Calculated properties

Within LAK on r2SCAN geometries, a Zn atom (bonded to 5 O; 3.65 Å from the defect) at interstitial H (charge +1; as a hydroxyl; nearest metals Zn at 2.4 Å, Zn at 2.5 Å, Zn at 2.5 Å, Zn at 2.6 Å and Ga at 2.8 Å) in non-crystalline In–Ga–Zn oxide with [In]:[Ga]:[Zn] = 1:3:6 (remark: such values missed their lab check; a learned potential made the glass) is found to have a nuclear quadrupole coupling constant C_Q of ⁶⁷Zn of -14.3 MHz. A Zn atom (bonded to 5 O at 2.05 to 2.31 Å) in amorphous In-Ga-Zn oxide (In:Ga:Zn = 1:1:2) (defect-free, quenched sample 5) was studied in r2SCAN meta-GGA (remark: such values missed their lab check; a learned potential made the glass), where its nuclear quadrupole coupling constant C_Q of ⁶⁷Zn equals -14.3 MHz and its asymmetry parameter of the nuclear quadrupole interaction equals 0.78. Within r2SCAN meta-GGA, a Zn atom (bonded to 3 O and 1 H; to 4 O without the defect; 1.83 Å from the defect) at an O vacancy holding one H (charge +1; as H on metal; the missing O was bonded to 4 Zn; nearest metals Zn at 1.8 Å, Zn at 1.9 Å, Zn at 1.9 Å, Zn at 2.7 Å and Ga at 3.8 Å) in amorphous Ga-Zn-O with Ga:Zn = 1:5 (remark: such values missed their lab check; a learned potential made the glass) is found to have a nuclear quadrupole coupling constant C_Q of ⁶⁷Zn of -21.2 MHz and an asymmetry parameter of the nuclear quadrupole interaction of 0.62. A Zn atom (bonded to 4 O; 3.94 Å from the defect) at an O vacancy (charge +2; the missing O was bonded to 1 Ga and 2 Zn; nearest metals Zn at 2.3 Å, Zn at 3.0 Å, Ga at 3.4 Å, Zn at 3.5 Å and Ga at 3.6 Å) in amorphous InGaZnO4 was studied in HSE06 on r2SCAN geometries (remark: such values missed their lab check; a learned potential made the glass; includes a lasting rearrangement of the glass; the sign means little, as η is near 1), where its nuclear quadrupole coupling constant C_Q of ⁶⁷Zn equals -24.9 MHz. A Zn atom (bonded to 3 O and 1 H; to 4 O without the defect; 1.78 Å from the defect) at an O vacancy holding one H (charge -1; as H on metal; the missing O was bonded to 1 Ga and 2 Zn; nearest metals In at 1.6 Å, In at 1.8 Å, Zn at 1.9 Å, Zn at 3.5 Å and In at 3.6 Å) in non-crystalline In–Ga–Zn oxide with [In]:[Ga]:[Zn] = 5:1:3 was studied in HSE06 on r2SCAN geometries (remark: such values missed their lab check; a learned potential made the glass; it may ionize in a larger cell; metals trap two of the electrons, and in HSE06 such forms are almost never as stable as charge +1), where its nuclear quadrupole coupling constant C_Q of ⁶⁷Zn equals -26.5 MHz. Within LAK on r2SCAN geometries, a Zn atom (bonded to 4 O at 1.91 to 2.09 Å) in amorphous In-Ga-Zn oxide (In:Ga:Zn = 3:1:2) (defect-free, quenched sample 4) (remark: such values missed their lab check; a learned potential made the glass; the sign means little, as η is near 1) is found to have a nuclear quadrupole coupling constant C_Q of ⁶⁷Zn of 23.3 MHz. A Zn atom (bonded to 4 O at 1.95 to 2.08 Å) in non-crystalline In–Ga–Zn oxide with [In]:[Ga]:[Zn] = 1:3:2 (defect-free, quenched sample 3) was studied in r2SCAN meta-GGA (remark: such values missed their lab check; a learned potential made the glass), where its nuclear quadrupole coupling constant C_Q of ⁶⁷Zn equals 8.5 MHz and its asymmetry parameter of the nuclear quadrupole interaction equals 0.46. Within LAK on r2SCAN geometries, a Zn atom (bonded to 4 O at 1.91 to 2.08 Å) in amorphous In-Ga-Zn oxide (In:Ga:Zn = 2:1:3) (defect-free, quenched sample 1) (remark: such values missed their lab check; a learned potential made the glass) is found to have a nuclear quadrupole coupling constant C_Q of ⁶⁷Zn of -18.3 MHz. A Zn atom (bonded to 4 O; 2.95 Å from the defect) at an O vacancy holding one H (charge +1; as H on metal; the missing O was bonded to 1 In, 1 Ga and 1 Zn; nearest metals In at 1.8 Å, Zn at 2.5 Å, Ga at 2.6 Å, In at 3.2 Å and Zn at 3.4 Å) in non-crystalline In–Ga–Zn oxide with [In]:[Ga]:[Zn] = 1:1:4 was studied in HSE06 on r2SCAN geometries (remark: such values missed their lab check; a learned potential made the glass), where its nuclear quadrupole coupling constant C_Q of ⁶⁷Zn equals 26.4 MHz. A Zn atom (bonded to 3 O; to 4 O without the defect; 2.40 Å from the defect) at interstitial H (charge -1; as a hydroxyl; nearest metals Zn at 2.3 Å, Zn at 2.4 Å, In at 2.5 Å, In at 2.7 Å and In at 3.3 Å) in non-crystalline In–Ga–Zn oxide with [In]:[Ga]:[Zn] = 2:1:2 was studied in HSE06 on r2SCAN geometries (remark: such values missed their lab check; a learned potential made the glass; metals trap two of the electrons, and in HSE06 such forms are almost never as stable as charge +1; includes a lasting rearrangement of the glass), where its nuclear quadrupole coupling constant C_Q of ⁶⁷Zn equals 56.2 MHz. A Zn atom (bonded to 4 O; 3.53 Å from the defect) at an O vacancy holding one H (charge -1; as H on metal; the missing O was bonded to 3 Ga; nearest metals Ga at 1.3 Å, Ga at 2.0 Å, Ga at 2.4 Å, Ga at 3.0 Å and Ga at 3.5 Å) in amorphous Ga-Zn oxide (Ga:Zn = 5:1) was studied in HSE06 on r2SCAN geometries (remark: such values missed their lab check; a learned potential made the glass; metals trap two of the electrons, and in HSE06 such forms are almost never as stable as charge +1), where its nuclear quadrupole coupling constant C_Q of ⁶⁷Zn equals 22.2 MHz. Within LAK on r2SCAN geometries, a Zn atom (bonded to 4 O; 3.80 Å from the defect) at an O vacancy (charge 0; the missing O was bonded to 2 Ga and 1 Zn; nearest metals Ga at 1.5 Å, Ga at 1.6 Å, Zn at 2.1 Å, Zn at 3.4 Å and Ga at 3.5 Å) in non-crystalline In–Ga–Zn oxide with [In]:[Ga]:[Zn] = 1:2:1 (remark: such values missed their lab check; a learned potential made the glass) is found to have a nuclear quadrupole coupling constant C_Q of ⁶⁷Zn of -16.4 MHz. Within HSE06 on r2SCAN geometries, a Zn atom (bonded to 4 O; 3.90 Å from the defect) at an O vacancy (charge 0; the missing O was bonded to 2 In and 2 Zn; nearest metals Zn at 1.6 Å, Zn at 1.9 Å, In at 2.1 Å, In at 2.5 Å and Ga at 3.4 Å) in non-crystalline In–Ga–Zn oxide with [In]:[Ga]:[Zn] = 2:1:1 (remark: such values missed their lab check; a learned potential made the glass) is found to have a nuclear quadrupole coupling constant C_Q of ⁶⁷Zn of 14.4 MHz. A Zn atom (bonded to 4 O; to 5 O without the defect; 2.39 Å from the defect) at an O vacancy (charge +2; the missing O was bonded to 2 In and 2 Zn; nearest metals Zn at 2.0 Å, Zn at 2.4 Å, In at 2.4 Å, In at 2.7 Å and Zn at 3.0 Å) in non-crystalline In–Ga–Zn oxide with [In]:[Ga]:[Zn] = 5:1:6 was studied in LAK on r2SCAN geometries (remark: such values missed their lab check; a learned potential made the glass), where its nuclear quadrupole coupling constant C_Q of ⁶⁷Zn equals 47.7 MHz. Within HSE06 on r2SCAN geometries, a Zn atom (bonded to 3 O; to 4 O without the defect; 2.44 Å from the defect) at an O vacancy (charge 0; the missing O was bonded to 1 In and 3 Zn; nearest metals Zn at 1.7 Å, Zn at 1.8 Å, In at 2.0 Å, Zn at 2.4 Å and In at 3.3 Å) in amorphous In-Zn oxide (In:Zn = 1:3) (remark: such values missed their lab check; a learned potential made the glass) is found to have a nuclear quadrupole coupling constant C_Q of ⁶⁷Zn of 47.3 MHz. Within LAK on r2SCAN geometries, a Zn atom (bonded to 4 O; 3.45 Å from the defect) at interstitial H (charge -1; as H on metal; nearest metals Zn at 1.6 Å, Zn at 1.7 Å, Zn at 2.4 Å, Zn at 2.6 Å and Zn at 3.1 Å) in amorphous In-Zn oxide (In:Zn = 1:5) (remark: such values missed their lab check; a learned potential made the glass; usually not the lowest form at this charge) is found to have a nuclear quadrupole coupling constant C_Q of ⁶⁷Zn of -9.9 MHz. A Zn atom (neighbours O at 1.96, 2.04 and 2.04 Å; H at 1.75 Å; nearest metal In at 3.01 Å; 1.75 Å from the defect) at an O vacancy holding two H (charge 0; as two H on metals; the missing O was bonded to 2 In, 1 Ga and 1 Zn; nearest metals Ga at 2.0 Å, In at 2.4 Å, Zn at 2.4 Å, In at 2.5 Å and In at 3.2 Å) in non-crystalline In–Ga–Zn oxide with [In]:[Ga]:[Zn] = 4:1:1 was studied in HSE06 on r2SCAN geometries (remark: such values missed their lab check; a learned potential made the glass), where its nuclear quadrupole coupling constant C_Q of ⁶⁷Zn equals -16.9 MHz and its asymmetry parameter of the nuclear quadrupole interaction equals 0.70. A Zn atom (bonded to 4 O at 1.89 to 2.08 Å) (the lower in coupling of 2 such) in amorphous In-Zn-O with In:Zn = 1:1 (defect-free, quenched sample 2) was studied in LAK on r2SCAN geometries (remark: such values missed their lab check; a learned potential made the glass), where its nuclear quadrupole coupling constant C_Q of ⁶⁷Zn equals -24.6 MHz. A Zn atom (bonded to 4 O; 3.57 Å from the defect) at an O vacancy holding one H (charge -1; as H on metal; the missing O was bonded to 1 In and 2 Ga; nearest metals Ga at 1.5 Å, In at 1.6 Å, Ga at 2.3 Å, Ga at 3.3 Å and Zn at 3.6 Å) in non-crystalline In–Ga–Zn oxide with [In]:[Ga]:[Zn] = 1:4:1 was studied in LAK on r2SCAN geometries (remark: such values missed their lab check; a learned potential made the glass; metals trap two of the electrons, and in HSE06 such forms are almost never as stable as charge +1), where its nuclear quadrupole coupling constant C_Q of ⁶⁷Zn equals 31.7 MHz. Within LAK on r2SCAN geometries, a Zn atom (bonded to 4 O; 1.99 Å from the defect) at an O vacancy (charge +2; the missing O was bonded to 1 In and 3 Zn; nearest metals Zn at 2.0 Å, Zn at 2.2 Å, In at 2.4 Å, Zn at 2.7 Å and Zn at 3.3 Å) in amorphous In-Zn-O with In:Zn = 1:2 (remark: such values missed their lab check; a learned potential made the glass; includes a lasting rearrangement of the glass) is found to have a nuclear quadrupole coupling constant C_Q of ⁶⁷Zn of 44.7 MHz. Within HSE06 on r2SCAN geometries, a Zn atom (bonded to 4 O; 3.08 Å from the defect) at interstitial H (charge +1; as a hydroxyl; nearest metals Ga at 2.4 Å, Zn at 2.5 Å, Zn at 2.6 Å, Ga at 2.8 Å and Zn at 3.1 Å) in amorphous Ga-Zn-O with Ga:Zn = 1:2 (remark: such values missed their lab check; a learned potential made the glass) is found to have a nuclear quadrupole coupling constant C_Q of ⁶⁷Zn of -19.1 MHz. A Zn atom (neighbours O at 1.91, 1.91 and 1.93 Å; H at 1.66 Å; nearest metal In at 2.87 Å; 1.66 Å from the defect) at interstitial H (charge -1; as H on metal; nearest metals Zn at 1.7 Å, In at 2.0 Å, Zn at 2.7 Å, In at 2.8 Å and In at 3.2 Å) in amorphous In-Zn-O with In:Zn = 2:1 was studied in HSE06 on r2SCAN geometries (remark: such values missed their lab check; a learned potential made the glass; usually not the lowest form at this charge), where its nuclear quadrupole coupling constant C_Q of ⁶⁷Zn equals 16.7 MHz and its asymmetry parameter of the nuclear quadrupole interaction equals 0.51.